At the optB88-vdW//r2SCAN+rVV10 level, the reaction O-H* + Si3H8 → O-SiH(SiH3)2* + H2 on a-Al2O3 with an OH site density of 7.2 sites/nm² (1.11 nm² cell) (remark: not checked against measurements; one patch of a glass that a learned potential made; other bonds change too; the slab has a lower form) shows an adsorbed-product state energy with respect to the isolated reactants of -0.95 eV, a reaction energy including product desorption, relative to the separated reactants of -0.82 eV and a gaseous product desorption energy of 0.13 eV.
At the TASK level, C16 copper dialuminide (remark: not checked against measurements) shows a total Fermi surface area, summed over both spins of 36.4 Å⁻², a Fermi velocity averaged over the Fermi surface of 12.3 ×10⁵ m/s and a N(E_F) of 0.293 states/(eV atom).
According to PBE0-D3(BJ), the gas-phase reaction SiMe3(NMe2) + H2O → SiMe3(OH) + HNMe2 (remark: not checked against measurements; the barrier from the reactants' complex may be much higher) has an enthalpy of activation at 298 K (one step, relative to separated reactants) of 76.0 kJ mol⁻¹ and an entropy of the transition state relative to the separated reactants at 298 K and 1 bar, single step of -161 J/(mol K).
According to RPBE on r2SCAN geometries, Cu on W's site in amorphous W50Si20N30 (mean over sites) (remark: not checked against measurements; a learned potential made the glass; the glass settled further at some sites; some hops differ from the host atom's; sites were chosen for an easy hop of the host's atom) has a binding energy with an adjacent tungsten vacancy, positive when binding is favorable of 0.42 eV and an excess activation energy of vacancy-mediated hopping over W's own (hop barrier difference less vacancy binding) of -1.45 eV.
According to harmonic transition-state theory on r2SCAN+rVV10//rev-vdW-DF2, the reaction CH3CNHCH3* → CH3CNHCH2* + H* on Ir(111) (remark: the same calculation in rev-vdW-DF2 missed its lab check on barriers) has a lg(k_fwd/s⁻¹) at 200 °C of 5.3, a lg(k_fwd/s⁻¹) at 300 °C of 6.8, a lg(k_fwd/s⁻¹) at 400 °C of 7.8 and a 300 °C reverse rate constant per site at unit coverages, log10(k/s⁻¹) of 3.4.
According to ωB97M-V/C-PCM//B3LYP-D4, the cleavage of the Ge–O bond by aqueous F⁻ in the Ge(OH)3-OGe(OH)3 cluster model of GeO2 (3 further explicit waters, etchant at 1 mol/L, associative path) (remark: this method missed its lab check; the change with temperature is unreliable) has a per-bond log10 TST rate (rate in s⁻¹) for 1 M etchant at T = 80 °C of 3.4.
At the r²SCAN level, Mg on Zn's site next to interstitial H in InGaZnO4 [P2/m] (Ga and Zn ordered in rows, charge +1, C1 symmetry) shows a H-O bond distance at the defect site of 0.970 Å, a H···O distance from the defect H atom to the nearest acceptor it points toward of 2.087 Å and a net spin magnetic moment of 0 μB.
According to CCSD(T)//ωB97X-D3(BJ), the gas-phase dissociative electron attachment e⁻ + tBuCl → CH3CClCH3⁻ + CH3 (parent molecule: tert-butyl chloride) (remark: not checked against measurements) has a thermochemical onset at 0 K of 3.14 eV.
According to rev-vdW-DF2//r2SCAN+rVV10, the reaction Ru(tmm)(CO)3 → Ru(tmm)(CO)2* + CO* (with further changes of bonds; Ru(tmm)(CO)3 = tricarbonyl(trimethylenemethane)ruthenium) on bare NiSi(010), in the setting Pnma, whose b is the shortest axis (1.13 nm² cell) (remark: r2SCAN+rVV10 missed its lab check on barriers; the slab has a lower form) has an E_TS − E(separated reactants) of -1.15 eV.
According to scalar-relativistic Hartree-Fock, a two-atom system of uncharged N and Cl in free space (lowest electronic state found, head-on collision, by centre-of-mass energy) (remark: not checked against measurements) has a distance of closest approach r_0 at E = 1 eV of 1.349 Å, a distance of closest approach r_0 at E = 3 eV of 1.262 Å, a distance of closest approach r_0 at E = 10 eV of 1.110 Å, a distance of closest approach r_0 at E = 30 eV of 0.944 Å, a distance of closest approach r_0 at E = 100 eV of 0.741 Å and a distance of closest approach r_0 at E = 300 eV of 0.522 Å.
At the r²SCAN level, an O atom (bonded to 2 In and 1 Zn; 3.81 Å from the defect) at an O vacancy holding two H (charge 0; as two H on metals; the missing O was bonded to 2 In and 2 Zn; nearest metals In at 2.1 Å, Zn at 2.2 Å, Zn at 2.3 Å, In at 2.3 Å and Zn at 3.3 Å) in amorphous In-Zn oxide (In:Zn = 2:1) (remark: such values missed their lab check; a learned potential made the glass) shows a ¹⁷O C_Q of 4.34 MHz and an electric-field-gradient (EFG) asymmetry η of 0.34.
According to PBEsol ΔSCF on r2SCAN+rVV10 geometries, a C atom (bonded to 2 H, C and S) of intact adsorbed EtSH on bare Cu(111) (coverage 1.14 per nm²) (remark: not checked against measurements) has a core-level C 1s binding-energy shift (relative to C bonded to 2 H, C and S in gaseous EtSH, after adding the adsorbate-free surface's work function) of -1.29 eV.